First-principles data

1. SiHN(CH3)2 adsorbed on Mo/Si-terminated tetragonal MoSi2(110): rev-vdW-DF2 d_min(N–Mo), adsorbate N to surface Mo 2.34 angstrom, shortest silicon-silicon bond from adsorbate to surface 2.30 angstrom, d_min(Si–Mo), adsorbate Si to surface Mo 2.84 angstrom, carbon–nitrogen bond length in the adsorbate 1.48 angstrom, nitrogen–silicon bond length in the adsorbate 1.84 angstrom, silicon–hydrogen bond length in the adsorbate 1.51 angstrom